According to RPBE, GePbCSn [P3m1, no. 156] (+3% isotropic strain within the (0001) plane) has a D(E) averaged from about 0.2 eV below to about 0.2 eV above E_F of 0.266 states/eV per atom, an E(ε) − E(0) of 14.62 meV per atom and a mean in-plane normal stress in the tension-positive convention of 2.864 GPa.
According to DFT-PBEsol, NbWMo2 [Pm] (-2% biaxial strain in the (001) plane) has a D(E) averaged from about 0.2 eV below to about 0.2 eV above E_F of 0.431 states/eV per atom, an E(ε) − E(0) of 17.11 meV per atom and a mean in-plane normal stress in the tension-positive convention of -8.754 GPa.
At the DFT-PBE level, Ti₂VMoSi₄ [Pmm2, no. 25] shows a D(E) averaged from about 0.2 eV below to about 0.2 eV above E_F of 0.608 states/eV per atom.
At the DFT (r2SCAN) level, Nb₂WGe₆ [C222, no. 21] shows a D(E) averaged from about 0.2 eV below to about 0.2 eV above E_F of 0.299 states/eV per atom.